Calculations on aluminium antimonide with derived from the RPA on a second structure type (on r2SCAN's orbitals) yield an abs(ΔE_RPA) relative to the B1 phase of 278 meV atom⁻¹.